{"formula": "BaRaCaSO6", "sg": "#216", "xc": "DD-RSH-CAM", "calculated Eg^dir [eV]": 6.482}